{"formula": "monoclinic ZrO2", "sg": "#14", "case": "interstitial fluorine atom neighboring a titanium-for-zirconium substitution, charge -2, spin 1/2, about C1 symmetry, nucleus: Ti with 7 O at 1.97 to 2.44 Å, part of the defect and with the most spin", "xc": "HSE06", "remark": "transition-metal guests' couplings missed their lab check; much of the isotropic part may be the PAW potential's error; the orbital term is left out, and may be large", "smallest-magnitude principal value of the ⁴⁷Ti hyperfine tensor [MHz]": 15.6, "principal value of A(⁴⁷Ti) with the second-largest magnitude [MHz]": 36.1, "largest-magnitude principal value of the ⁴⁷Ti hyperfine tensor [MHz]": 73.9, "core contribution to A_iso(⁴⁷Ti) [MHz]": 60.6}
{"formula": "anatase (TiO2)", "case": "chromium-for-titanium substitution, charge 0, spin 1, about C2v symmetry, nucleus: Ti with 6 O at 1.86 to 2.04 Å, 3.02 Å from the atom with the most spin, mean of 2 alike", "xc": "HSE06", "remark": "hardly checked against measurements for such a metal", "smallest-magnitude principal value of the ⁴⁷Ti hyperfine tensor [MHz]": -2.65, "principal value of A(⁴⁷Ti) with the second-largest magnitude [MHz]": -2.89, "largest-magnitude principal value of the ⁴⁷Ti hyperfine tensor [MHz]": -3.72, "core contribution to A_iso(⁴⁷Ti) [MHz]": 0.22}
{"formula": "As1 Ga1", "case": "interstitial titanium atom, charge +2, spin 1, about C3v symmetry, nucleus: Ti with 4 Ga at 2.66 to 2.71 Å and 6 As at 2.79 to 2.87 Å, part of the defect and with the most spin", "xc": "HSE06", "remark": "transition-metal guests' couplings missed their lab check; much of the isotropic part may be the PAW potential's error; the orbital term is left out, and may be large", "smallest-magnitude principal value of the ⁴⁷Ti hyperfine tensor [MHz]": 22.2, "principal value of A(⁴⁷Ti) with the second-largest magnitude [MHz]": 22.2, "largest-magnitude principal value of the ⁴⁷Ti hyperfine tensor [MHz]": 33.6, "core contribution to A_iso(⁴⁷Ti) [MHz]": 43.7}
{"formula": "Al1 N1", "case": "titanium-for-aluminum substitution neighboring an oxygen-for-nitrogen substitution, charge -1, spin 3/2, about C1 symmetry, nucleus: Ti with 3 N at 2.06 to 2.21 Å and 1 O at 2.16 Å, part of the defect and with the most spin", "xc": "HSE06", "remark": "transition-metal guests' couplings missed their lab check; much of the isotropic part may be the PAW potential's error; the orbital term is left out, and may be large", "smallest-magnitude principal value of the ⁴⁷Ti hyperfine tensor [MHz]": 4.26, "principal value of A(⁴⁷Ti) with the second-largest magnitude [MHz]": 8.73, "largest-magnitude principal value of the ⁴⁷Ti hyperfine tensor [MHz]": 12.0, "core contribution to A_iso(⁴⁷Ti) [MHz]": 32.5}
{"formula": "β-Si3N4", "sg": "P63/m", "case": "C on Si's site next to Ti on Si's site, charge +1, spin 1/2, about C1 symmetry, nucleus: Ti with 4 N at 1.85 to 1.97 Å, part of the defect, 3.33 Å from the atom with the most spin", "xc": "HSE06", "remark": "transition-metal guests' couplings missed their lab check", "smallest-magnitude principal value of the ⁴⁷Ti hyperfine tensor [MHz]": 0.49, "principal value of A(⁴⁷Ti) with the second-largest magnitude [MHz]": 0.65, "largest-magnitude principal value of the ⁴⁷Ti hyperfine tensor [MHz]": 0.83, "core contribution to A_iso(⁴⁷Ti) [MHz]": -0.12}